Simulation summary

- Si(100)-(2×1) surface made up of H–Si–Si–OH dimers with all OH groups on one side of the row, band of the Si-O stretch of O bonded to Mo and Si (mixed with the Mo-O stretch of O bonded to Mo and Si; bend of OH bonded to Si; one mode per cell) at the reacting site after the step O-H* + MoO2Cl2 → O-MoO2Cl* + HCl, 1.2 nm² cell: GGA-PBEsol (remark: not checked against measurements; the product may have lower forms; rough, from few k-points) infrared intensity (per cell, summed over both in-plane directions) 340 km/mol
- Q³ α-cristobalite SiO2(101) surface (4.9 SiOH nm⁻²), band of the bend of OH bonded to Si (mixed with the motion of the slab's own bonds; Si-O stretch of OH bonded to Si; the higher in wavenumber of 2 such; 5 modes per cell) at the reacting site before the step O-H* + Si(nPr)(OMe)3 → O-Si(nPr)(OMe)2* + MeOH, 1.6 nm² cell: r²SCAN+rVV10 (remark: not checked against measurements) infrared intensity (per cell, field normal to the surface) 170 km/mol